Computed values

r2SCAN-L predicts that MoPd7Rh (Fmm2) (remark: doubtful: it includes the strain energy of another functional's geometry) has an energy relative to the composition-weighted average of MoPd8 and MoRh8 in their I4/mmm forms of 11.79 meV atom⁻¹.